In2PtIrMg4 (P-6m2) by DFT-PBEsol -> formation energy -0.42 eV atom⁻¹
Pd2PTe3 (P-3m1) by DFT-PBEsol -> formation energy -0.24 eV atom⁻¹
rhombohedral V2O3 by DFT-HSE06 (remark: doubtful: it includes the strain energy of another functional's geometry) -> formation energy -2.81 eV atom⁻¹; vs expt.: formation enthalpy -1239 kJ/mol (298 K)
Cd4Sn2STe5 (P3m1) by DFT-HSE06 (remark: doubtful: it includes the strain energy of another functional's geometry) -> formation energy -0.35 eV atom⁻¹
Cd2Ca3Ge4 (C2/m) by DFT-PBEsol -> formation energy -0.49 eV atom⁻¹
Pb2AuO2I (R-3m) by DFT-PBEsol -> formation energy -0.75 eV atom⁻¹
Sc2O (I4_1/amd) by MACE-MPA-0 (machine-learned potential) -> formation energy -2.06 eV atom⁻¹
MnTaGe (P-62m) by PET-OMat-S (machine-learned potential) -> formation energy -0.31 eV atom⁻¹
VN (I4/mmm) by RPA@PBEsol (remark: doubtful: it includes the strain energy of another functional's geometry) -> formation energy -1.01 eV atom⁻¹; vs expt.: VN (Fm-3m): formation enthalpy -52 kcal/mol (298 K)
AgCuBa4Sb2O8 (I4/mmm) by SOGGA (remark: doubtful: it includes the strain energy of another functional's geometry) -> formation energy -1.61 eV atom⁻¹
Au4CaSb2 (R-3m) by SOGGA -> formation energy -0.28 eV atom⁻¹
SnGe2SeTe2 (Cm) by DFT-r2SCAN -> formation energy -0.15 eV atom⁻¹
GaPdMg (I4mm) by WC -> formation energy -0.58 eV atom⁻¹
CuPt6Cr (Fm-3m) by DFT (LDA) (remark: doubtful: it includes the strain energy of another functional's geometry) -> formation energy -0.13 eV atom⁻¹
CoAg4 (Ibam) by DFT-PBEsol -> formation energy 0.27 eV atom⁻¹
Mn2CaTl2Te4 (C2/m) by DFT-PBEsol -> formation energy -0.47 eV atom⁻¹